First-principles data

TiFeRuRh (F-43m) by r2SCAN -> ω_p 3.55 eV, rms Fermi velocity ⟨v_F²⟩^(1/2) 5.40 ×10⁵ m/s, bulk resistivity × electron mean free path 21.9 ×10⁻¹⁶ Ω m², spin polarization of the current -4 %